With PET-OMat-S (machine-learned potential), we obtain for Cd3Zn3S2Te4 (P3m1) a VRH shear modulus G of 16.87 GPa, a polycrystalline Young's modulus (Hill) of 44.69 GPa, a single-crystal elastic constant C11 of 62.23 GPa, a single-crystal elastic constant C12 of 33.15 GPa, a single-crystal elastic constant C13 of 27.22 GPa and a single-crystal elastic constant C33 of 83.60 GPa.
Calculations on ScHfAl4 (F-43m) with HSE06 yield a theoretical energy band gap of 0.0 eV.
With MACE-MPA-0 (machine-learned potential), we obtain for Hf2RhNi3Al2 (P3m1) a B_0 of 162 GPa.
With r2SCAN, we obtain for Eu2Zn7Al (P-4m2) (remark: doubtful) a near-Fermi-level density of states (DOS, window half-width ≈ 0.2 eV) of 0.929 states/eV per atom and a spin polarization near the Fermi level of 46.93 %.